Simulation summary

PBEsol+DMFT predicts that CrS2 in R3m has a largest lasting moment of a d shell in the paramagnet of 0.000 μB and a largest instantaneous moment of a d shell of 1.943 μB.